Simulation summary

With rev-vdW-DF2, we obtain for the band of the rock of SiH2 bonded to Cl and Si (mixed with the motion of the slab's own bonds; one mode per cell) at the reacting site after the step SiH3Cl(g) → SiH2Cl* + H* (at the two atoms of one dimer (bare Si and bare Si)) on Si(001)-2×1 surface without adsorbates (cell area 2.4 nm²) (remark: the product may have lower forms) a harmonic frequency of 473 cm-1.
With PBEsol, we obtain for the band of the twist of NH2 bonded to Hf and Si (mixed with the rock of NH2 bonded to Hf and Si; one mode per cell) at the reacting site after the step N-H* + Hf(NEtMe)4 → N-Hf(NEtMe)3* + HNEtMe on α-cristobalite SiO2(101) with 4.9 NH2 per nm² (1.6 nm² cell) (remark: such values missed their lab check in r2SCAN+rVV10; one of several forms of this termination; the product may have lower forms) a harmonic frequency of 1033 cm-1.